Computed values

Compound; Space group; Method; E_form [eV per atom]
AgAu2; I41/amd; DFT (r2SCAN); -0.07